Formula & Space group & System & Functional & Result \\
\hline
CuInTiS4 & Imma & (001) surface, ending in 2 S over 2 In and, on the other side, ending in Cu over Ti2S4 & r²SCAN & avg. surface energy γs 0.53 J/m^2; isotropic part of the mean tensile surface stress 0.6 N/m \\
La3ZnO & Imma & (110) surface, ending in La over LaZn and, on the other side, ending in O over La & r2SCAN+rVV10 & avg. surface energy γs 1.10 J/m^2; isotropic part of the mean tensile surface stress 0.5 N/m \\
rock-salt YSe & Fm-3m, #225 & (111) face, top layer Y, then Se and, on the other side, top layer Se, then Y & r²SCAN & avg. surface energy γs 1.03 J/m^2; isotropic part of the mean tensile surface stress 0.7 N/m \\
As2 Co2 La1 & I4/mmm, #139 & (001) face, top layer As, then 2 Co and, on the other side, top layer La, then As & r²SCAN & avg. surface energy γs 1.05 J/m^2; isotropic part of the mean tensile surface stress 0.6 N/m \\
Ba2Cu3AuSb4 & P-4m2 & (001) surface, ending in Ba over Sb and, on the other side, ending in Cu over 2 Sb & r²SCAN & avg. surface energy γs 0.69 J/m^2; isotropic part of the mean tensile surface stress 0.2 N/m \\
BaTi8O16 & P-1 & (010) surface, ending in Ba over 2 O and, on the other side, ending in 2 O over 2 Ti & r2SCAN+U & avg. surface energy γs 0.87 J/m^2; isotropic part of the mean tensile surface stress 0.4 N/m \\
Al1 Mg1 Y1 & P-62m, #189 & (10-10) face, top layer Al, then Y and, on the other side, top layer Mg, then Al1 Mg1 Y1 & r²SCAN & avg. surface energy γs 1.30 J/m^2; isotropic part of the mean tensile surface stress 0.6 N/m \\
F6 Ga1 Li1 Rb2 & R-3m, #166 & (0001) face, top layer a half layer of Li, then Rb and, on the other side, top layer a half layer of Li, then RbF3 & r²SCAN & avg. surface energy γs 0.48 J/m^2; energy of occupied surface states above the valence band maximum 0.47 eV; isotropic part of the mean tensile surface stress -0.2 N/m \\
Cu2 Ga2 Se3 Te1 & C2, #5 & (11-1) face, top layer Cu, then GaSe2 and, on the other side, top layer CuGaTeSe, then GaSe2 & r²SCAN & avg. surface energy γs 0.39 J/m^2; isotropic part of the mean tensile surface stress 0.5 N/m \\
B1 Cu1 Ti1 & Cmcm, #63 & (110) face, top layer a half layer of Ti, then Ti and, on the other side, top layer a half layer of Ti, then Cu & r²SCAN & avg. surface energy γs 3.21 J/m^2; isotropic part of the mean tensile surface stress 0.7 N/m \\
Magnéli phase V5O9 & - & (010) face, top layer V, then O and, on the other side, top layer O, then 2 O & r²SCAN & avg. surface energy γs 1.27 J/m^2; isotropic part of the mean tensile surface stress 0.1 N/m \\
Sr2MgPt4Sn3 & P-4m2 & (100) surface, ending in SrMgPt2Sn over SrPt2Sn2 and, on the other side, ending in SrPt2Sn2 over SrMgPt2Sn & r²SCAN & avg. surface energy γs 0.88 J/m^2; isotropic part of the mean tensile surface stress 1.0 N/m \\
Cu1 Ga2 Rh1 & Cmme, #67 & (001) face, top layer 2 Cu, then Ga and, on the other side, top layer Ga, then Rh & r²SCAN & avg. surface energy γs 1.60 J/m^2; isotropic part of the mean tensile surface stress 2.0 N/m \\
Co2 Ir1 O6 & P4_2/mnm, #136 & (101) face, top layer O, then Co, O and O & r2SCAN+U & avg. surface energy γs 1.71 J/m^2; isotropic part of the mean tensile surface stress -1.1 N/m \\
Y3Mg3RhPtCu & P-6 & (10-10) surface, ending in half a plane of Mg over YMgCu, Mg and Rh and, on the other side, ending in half a plane of Mg over Pt & r²SCAN & avg. surface energy γs 1.16 J/m^2; isotropic part of the mean tensile surface stress 0.7 N/m \\
Al6 O1 Si8 Sr13 & C2/m, #12 & (001) face, top layer SrO, then Si and, on the other side, top layer Si, then Sr & r²SCAN & avg. surface energy γs 0.84 J/m^2; isotropic part of the mean tensile surface stress 0.7 N/m \\